First-principles data

crystal, symmetry, system, functional, calculated band-gap energy [eV]
O8 Pb2 Ti3, C2/m, -, optB86b-vdW, 1.61
Bi2 C1 N2 O2, P-3m1, -, hybrid DFT (HSE06), 2.99
ordered Cd0.6Zn0.4S0.8Se0.2, Imm2, -, hybrid DFT (HSE06), 0.56
Ir1 Mg3 O6, R-3, -2% biaxial strain in the (0001) plane, DFT (LDA), 0.00